DyPS4 [I4_1/acd]; r2SCAN; bulk modulus 46 GPa
MnAu12Al6 [R-3]; r2SCAN; site moments (Mn) 4.35 μB
nickel titanium sulfide (Ni2TiS3) [P2_1/m]; r2SCAN+rVV10; volume 16.8 Å³/atom
intermetallic FeIr3 [P6_3/mmc]; r2SCAN; mean Bader basin volume (Fe) 9.0 Å³; mean Bader basin volume (Ir) 15.4 Å³
Mg4Sb2O9 [P-3c1]; r2SCAN shifted to the HSE06 gap; onset of direct absorption at 1 per μm 4.90 eV; computed onset above band gap 0.07 eV; onset of direct absorption at 10 per μm 5.46 eV; direct absorption at 589 nm 0.00 per μm; efficiency of an ideal solar cell 0.5 μm thick by direct absorption 0.0 %
intermetallic MgCoSn [P4/nmm]; r2SCAN; mean spins with what they induce (Co) 1.01 μB
magnesium nickel fluoride (MgNi2F6) [P-31m]; r2SCAN+U; mean spins with what they induce (Ni) 2 μB
C2H8NBr [P21/m]; r2SCAN+rVV10; electron mass (along b) 0.55 m_e; electron mass (at 21° from a) 0.71 m_e; electron mass (at 6° from [101]) 1.6 m_e
cesium scandium vanadium fluoride (CsScVF6) [Imma]; r2SCAN+U; electron mass (along b) 1.9 m_e; electron mass (along c) 38 m_e
α-MnCl2·4H2O; r2SCAN+U+rVV10; electrons per atom (filled shells, Mn 3d) 5.2; band centre from the valence band top (filled shells, Mn 3d) -1.95 eV; electrons per atom (filled shells, O 2p) 5.0; band centre from the valence band top (filled shells, O 2p) -5.16 eV; electrons per atom (filled shells, H 1s) 0.4; band centre from the valence band top (filled shells, H 1s) -7.88 eV
CrHfF6 [I4/mmm]; r2SCAN+U; electron density of states mass 5.2 m_e; effective density of conduction states at 300 K 2.9e+20 per cm³; distance to the next conduction band of its spin 1.18 eV; hole mass 3.0 m_e; hole density of states mass 6.5 m_e; effective density of valence states at 300 K 4.2e+20 per cm³
Cd(HF2)2 [Fddd]; r2SCAN shifted to the HSE06 gap; refractive index at long wavelengths 1.46; electronic permittivity 2.14; refractive index at 589 nm 1.47; birefringence at long wavelengths 0.058; birefringence at 589 nm 0.059; Abbe number 96
intermetallic Ca2ZnIn8 [P4/mmm]; r2SCAN; plasma frequency 5.73 eV; rms Fermi velocity 8.77 ×10⁵ m/s; resistivity times mean free path 14.0 ×10⁻¹⁶ Ω m²; lowest plasma frequency 5.41 eV; highest plasma frequency 5.88 eV; resistivity times mean free path along best axis 13.8 ×10⁻¹⁶ Ω m²
potassium indium titanium iodide (K2InTiI6) [P1]; r2SCAN+U+rVV10; volume 41.8 Å³/atom
potassium cadmium platinum oxide (K3Cd2PtO6) [C2/m]; r2SCAN; mean spins with what they induce (Pt) 1 μB
strontium silver nickel oxide (SrAg3Ni4O12) [Im-3]; r2SCAN+U; shear modulus 87.6 GPa; Young's modulus 225 GPa; Poisson ratio 0.28; density 6.85 g/cm³; hydrostatic bulk modulus 173 GPa; universal anisotropy index 0.01